Relaxed structures from a DFT study of an O dangling bond (backed by one Al) near the interface of amorphous Al2O3 on monolayer WSe2

They can include metastable forms and reference structures, such as a clean host or a free molecule. Learned potentials proposed many of the starting structures, and made any amorphous part.

A reaction's end (Al64H10O100Se32W16), relaxed in HSE06+D3(BJ):
222
Lattice="13.1978 0 0 0 11.4296 0 0 0 19.3007" pbc="T T T"
Se 3.855 6.34 1.631
Se 2.197 9.212 1.639
Se 5.507 9.22 1.64
Se 0.558 0.641 1.672
Se 3.858 0.647 1.652
Se 7.154 0.659 1.68
Se 10.454 0.664 1.692
Se 2.2 3.497 1.655
Se 5.512 3.494 1.669
Se 8.796 3.513 1.699
Se 12.081 3.537 1.726
Se 7.163 6.349 1.657
Se 0.535 6.352 1.661
Se 10.447 6.377 1.705
Se 8.809 9.213 1.671
Se 12.093 9.226 1.662
W 3.849 2.549 3.314
W 0.563 2.557 3.327
W 7.153 2.555 3.343
W 2.206 5.405 3.299
W 5.501 5.407 3.308
W 8.797 5.415 3.344
W 3.855 8.246 3.277
W 0.55 8.261 3.301
W 7.146 8.259 3.302
W 10.454 8.279 3.334
W 2.215 11.118 3.301
W 5.5 11.12 3.311
W 8.797 11.119 3.327
W 12.112 11.123 3.327
W 10.442 2.565 3.353
W 12.101 5.428 3.354
Se 0.579 0.647 4.949
Se 3.849 6.356 4.949
Se 2.22 9.195 4.93
Se 5.48 9.202 4.94
Se 3.854 0.644 4.965
Se 7.144 0.637 4.978
Se 10.452 0.644 4.976
Se 2.211 3.515 4.973
Se 5.489 3.509 4.976
Se 8.792 3.513 5.008
Se 12.113 3.51 4.996
Se 0.572 6.362 4.97
Se 7.134 6.369 4.97
Se 10.448 6.385 4.991
Se 8.782 9.204 4.962
Se 12.117 9.222 4.972
H 1.478 8.165 7.126
H 1.735 11.21 7.122
H 9.558 6.309 7.459
O 12.36 0.668 7.681
H 7.469 8.581 7.747
O 6.985 9.418 7.803
O 9.726 10.323 7.764
O 1.504 10.582 7.813
O 1.421 2.267 7.901
Al 10.645 0.45 8.024
O 9.473 5.496 7.954
O 1.363 7.708 7.968
O 4.247 7.558 8.091
O 9.128 1.195 8.216
O 6.891 6.178 8.151
O 6.644 0.515 8.324
O 7.095 3.444 8.311
O 12.039 6.107 8.334
O 12.171 9.053 8.344
O 4.309 1.988 8.381
Al 12.993 2.247 8.447
O 11.708 3.339 8.354
Al 8.056 10.946 8.376
O 4.416 4.782 8.506
Al 5.335 8.987 8.478
O 4.248 10.36 8.592
Al 13.025 10.649 8.602
Al 5.4 3.348 8.687
Al 12.904 7.473 8.707
Al 10.949 4.827 8.832
Al 7.961 5.01 8.819
Al 5.382 6.358 8.885
Al 5.075 0.471 8.976
Al 2.758 7.391 9.018
Al 2.636 2.07 9.056
Al 8.281 2.391 9.101
Al 10.599 9.51 9.054
Al 2.477 10.34 9.361
O 9.334 3.756 9.536
O 11.381 11.093 9.633
O 2.319 5.906 9.819
O 5.931 8.066 9.816
O 9.795 8.263 9.878
O 2.737 0.539 9.997
O 0.757 10.155 10.026
O 8.404 10.531 10.103
O 13.179 1.784 10.208
Al 3.614 4.67 10.156
O 2.915 8.729 10.193
O 2.489 3.247 10.398
O 5.305 3.421 10.507
O 0.151 7.479 10.455
O 7.76 1.782 10.636
O 10.663 5.557 10.646
O 4.921 5.952 10.628
O 5.122 0.669 10.718
O 7.614 5.065 10.656
Al 11.977 0.776 11.13
Al 1.033 6.024 11.097
Al 8.571 9.014 11.12
O 0.085 4.504 11.242
Al 9.252 4.489 11.23
Al 10.721 7.304 11.271
Al 8.586 0.333 11.437
Al 0.012 9.255 11.361
Al 6.168 1.851 11.526
Al 0.925 2.84 11.481
Al 5.78 7.722 11.491
Al 3.543 0.656 11.643
O 10.265 0.983 11.635
Al 6.029 4.788 11.561
O 11.488 8.907 11.682
O 9.114 7.504 11.973
Al 3.019 8.717 11.981
O 6.939 8.976 12.004
O 10.463 3.528 12.148
Al 11.752 4.769 12.155
O 12.654 10.882 12.223
O 3.624 10.406 12.375
O 7.091 0.471 12.543
O 1.894 1.056 12.515
O 2.058 6.242 12.45
O 1.339 8.908 12.526
O 9.111 10.143 12.479
O 12.587 1.899 12.614
O 6.619 3.325 12.614
O 6.461 6.407 12.61
O 11.709 6.521 12.63
O 4.408 7.843 12.611
O 4.33 1.933 12.771
O 1.824 3.504 13.034
O 4.549 4.81 12.998
Al 10.875 10.061 13.043
O 8.756 5.15 13.098
Al 8.118 6.791 13.138
Al 10.62 1.976 13.197
Al 0.344 0.559 13.444
Al 7.403 9.713 13.586
Al 2.67 5.153 13.682
O 8.758 2.25 13.755
Al 7.959 3.804 13.84
O 12.256 4.338 13.806
Al 5.03 6.509 13.775
Al 2.767 2.013 13.857
Al 5.223 3.256 13.882
O 10.857 0.145 14.01
Al 7.54 1.049 14.124
Al 3.981 10.437 14.099
Al 0.52 3.605 14.343
Al 11.854 7.122 14.256
O 7.922 8.086 14.323
O 11.03 8.743 14.335
Al 1.218 9.032 14.261
O 5.614 10.019 14.572
O 0.533 10.608 14.67
O 3.366 0.516 14.826
O 0.975 1.917 14.82
O 6.589 4.361 14.82
O 3.603 6.239 14.801
O 2.918 9.16 14.804
O 7.953 10.927 14.785
O 6.171 1.869 14.891
O 11.025 2.379 14.948
O 3.693 3.255 14.917
O 0.256 7.703 14.91
O 1.446 4.959 15.002
Al 11.255 4.119 15.299
O 11.149 6.007 15.443
O 5.885 6.998 15.415
Al 10.684 0.708 15.69
O 9.479 4.239 15.919
Al 7.609 7.701 16.059
Al 10.619 8.999 16.069
O 12.854 3.662 16.22
Al 4.442 6.488 16.308
Al 5.82 10.222 16.341
O 9.019 1.266 16.387
O 12.29 0.578 16.504
Al 6.675 4.765 16.515
O 9.46 7.769 16.489
O 9.987 10.535 16.455
Al 0.243 10.635 16.493
Al 8.293 10.981 16.545
Al 3.26 0.586 16.594
Al 0.318 1.905 16.611
Al 9.709 5.996 16.641
Al 3.08 9.025 16.618
Al 6.123 1.838 16.66
Al 3.67 3.552 16.674
Al 0.939 4.88 16.679
Al 0.236 7.87 16.729
O 7.819 6.043 16.837
O 12.203 9.132 16.848
O 7.213 9.277 16.792
O 4.118 10.451 16.909
O 6.626 0.225 17.034
O 1.557 0.566 17.032
Al 9.025 2.884 16.997
O 4.903 4.855 16.953
O 1.393 9.235 16.958
O 4.372 1.939 17.119
O 7.204 3.169 17.216
O 2.097 3.732 17.333
O 3.787 7.666 17.314
O 0.427 6.336 17.428
O 10.542 5.553 18.123
O 10.266 2.923 18.227
H 11.447 5.872 18.182
O 12.871 2.208 18.377
H 11.888 2.423 18.363
H 10.453 3.877 18.391
H 9.028 10.943 18.529
H 8.307 11.094 18.692
H 0.111 2.866 18.927

A reaction's end (Al64H10O100Se32W16), relaxed in HSE06+D3(BJ):
222
Lattice="13.1978 0 0 0 11.4296 0 0 0 19.3007" pbc="T T T"
Se 3.85 6.336 1.629
Se 2.192 9.207 1.637
Se 5.502 9.216 1.638
Se 0.553 0.636 1.67
Se 3.853 0.642 1.65
Se 7.149 0.654 1.678
Se 10.449 0.659 1.69
Se 2.194 3.493 1.653
Se 5.506 3.489 1.667
Se 8.791 3.508 1.697
Se 12.076 3.532 1.725
Se 0.53 6.348 1.66
Se 7.157 6.344 1.655
Se 10.442 6.372 1.704
Se 8.803 9.208 1.669
Se 12.088 9.222 1.66
W 3.844 2.545 3.312
W 0.558 2.552 3.325
W 7.148 2.55 3.342
W 2.2 5.4 3.298
W 5.496 5.402 3.306
W 8.792 5.41 3.342
W 3.85 8.241 3.276
W 0.545 8.256 3.299
W 7.141 8.254 3.301
W 10.449 8.275 3.332
W 2.21 11.113 3.299
W 5.495 11.116 3.31
W 8.792 11.115 3.326
W 12.107 11.119 3.325
W 10.437 2.561 3.351
W 12.096 5.424 3.352
Se 0.574 0.642 4.947
Se 3.844 6.351 4.947
Se 2.215 9.191 4.928
Se 5.475 9.198 4.939
Se 3.849 0.639 4.964
Se 7.139 0.632 4.976
Se 10.447 0.64 4.974
Se 2.205 3.51 4.971
Se 5.484 3.504 4.974
Se 8.787 3.508 5.006
Se 12.107 3.506 4.994
Se 0.567 6.358 4.968
Se 7.129 6.364 4.968
Se 10.443 6.38 4.989
Se 8.777 9.2 4.96
Se 12.111 9.217 4.97
H 1.477 8.163 7.122
H 1.732 11.217 7.123
H 9.556 6.316 7.464
O 12.357 0.669 7.679
H 7.468 8.583 7.746
O 6.984 9.419 7.802
O 9.724 10.324 7.763
O 1.503 10.584 7.811
O 1.42 2.267 7.899
Al 10.643 0.45 8.023
O 9.472 5.499 7.953
O 1.362 7.71 7.967
O 4.246 7.559 8.089
O 9.127 1.196 8.214
O 6.89 6.179 8.15
O 6.642 0.516 8.322
O 7.094 3.445 8.309
O 12.038 6.109 8.331
O 12.17 9.054 8.341
O 4.308 1.989 8.379
Al 12.991 2.248 8.445
O 11.707 3.341 8.353
Al 8.054 10.947 8.375
O 4.415 4.783 8.504
Al 5.333 8.989 8.476
O 4.247 10.361 8.59
Al 13.024 10.65 8.6
Al 5.399 3.348 8.686
Al 12.904 7.474 8.705
Al 10.948 4.829 8.83
Al 7.96 5.011 8.818
Al 5.381 6.359 8.883
Al 5.073 0.471 8.975
Al 2.757 7.392 9.017
Al 2.635 2.07 9.055
Al 8.281 2.393 9.1
Al 10.598 9.51 9.052
Al 2.476 10.341 9.36
O 9.333 3.758 9.534
O 11.379 11.093 9.631
O 2.318 5.907 9.817
O 5.929 8.067 9.814
O 9.794 8.263 9.877
O 2.736 0.54 9.996
O 0.756 10.156 10.024
O 8.402 10.532 10.101
O 13.177 1.785 10.206
Al 3.613 4.671 10.155
O 2.914 8.73 10.191
O 2.488 3.248 10.396
O 5.305 3.422 10.505
O 0.15 7.48 10.453
O 7.759 1.784 10.634
O 10.663 5.559 10.644
O 4.92 5.953 10.626
O 5.121 0.67 10.717
O 7.613 5.067 10.654
Al 11.976 0.777 11.128
Al 1.032 6.025 11.095
Al 8.57 9.015 11.118
O 0.084 4.505 11.241
Al 9.251 4.491 11.229
Al 10.721 7.306 11.27
Al 8.585 0.334 11.435
Al 0.011 9.256 11.359
Al 6.167 1.852 11.524
Al 0.924 2.841 11.479
Al 5.779 7.723 11.489
Al 3.542 0.657 11.642
O 10.264 0.985 11.633
Al 6.028 4.789 11.559
O 11.488 8.908 11.681
O 9.114 7.506 11.972
Al 3.018 8.718 11.979
O 6.938 8.977 12.002
O 10.462 3.529 12.146
Al 11.751 4.77 12.153
O 12.653 10.883 12.221
O 2.057 6.243 12.448
O 3.623 10.407 12.373
O 7.09 0.472 12.54
O 1.893 1.058 12.513
O 1.338 8.909 12.524
O 9.11 10.145 12.477
O 12.587 1.9 12.612
O 6.618 3.326 12.612
O 6.46 6.409 12.608
O 11.709 6.523 12.628
O 4.407 7.844 12.609
O 4.329 1.935 12.77
O 1.823 3.505 13.032
O 4.548 4.811 12.996
Al 10.874 10.062 13.042
O 8.755 5.152 13.097
Al 8.117 6.792 13.136
Al 10.619 1.977 13.195
Al 0.343 0.56 13.443
Al 7.403 9.715 13.584
Al 2.669 5.154 13.68
O 8.757 2.252 13.753
Al 7.958 3.806 13.838
O 12.255 4.339 13.804
Al 5.029 6.51 13.773
Al 2.766 2.014 13.855
Al 5.222 3.257 13.88
O 10.856 0.147 14.008
Al 7.539 1.05 14.122
Al 3.981 10.438 14.097
Al 0.52 3.606 14.341
Al 11.854 7.123 14.254
O 7.921 8.087 14.321
O 11.029 8.745 14.334
Al 1.217 9.033 14.259
O 5.613 10.02 14.57
O 0.532 10.609 14.669
O 3.365 0.517 14.824
O 0.974 1.919 14.818
O 6.588 4.362 14.818
O 3.602 6.24 14.799
O 2.917 9.161 14.803
O 7.953 10.928 14.784
O 6.171 1.871 14.889
O 11.024 2.38 14.946
O 3.692 3.257 14.915
O 0.256 7.704 14.908
O 1.446 4.96 15.001
Al 11.255 4.12 15.297
O 11.148 6.008 15.441
O 5.884 6.999 15.413
Al 10.683 0.71 15.688
O 9.478 4.24 15.917
Al 7.608 7.702 16.057
Al 10.618 9 16.068
O 12.853 3.664 16.219
Al 4.441 6.489 16.306
Al 5.819 10.223 16.339
O 9.018 1.267 16.385
O 12.289 0.579 16.503
Al 6.674 4.766 16.513
O 9.459 7.771 16.487
O 9.986 10.537 16.453
Al 0.242 10.636 16.491
Al 8.292 10.982 16.543
Al 3.26 0.587 16.592
Al 0.318 1.906 16.61
Al 9.708 5.997 16.639
Al 3.079 9.026 16.616
Al 6.122 1.84 16.659
Al 3.67 3.553 16.672
Al 0.938 4.881 16.677
Al 0.235 7.872 16.727
O 7.819 6.044 16.835
O 12.202 9.133 16.847
O 7.212 9.278 16.79
O 4.117 10.453 16.907
O 6.625 0.226 17.032
O 1.556 0.567 17.03
Al 9.024 2.886 16.995
O 4.902 4.857 16.952
O 1.392 9.236 16.956
O 4.372 1.94 17.117
O 7.202 3.17 17.214
O 2.096 3.732 17.331
O 3.785 7.667 17.312
O 0.426 6.337 17.426
O 10.541 5.555 18.121
O 10.265 2.924 18.226
H 11.446 5.872 18.18
O 12.869 2.209 18.375
H 11.886 2.422 18.359
H 10.452 3.878 18.39
H 9.03 10.952 18.529
H 8.307 11.092 18.691
H 0.105 2.868 18.927
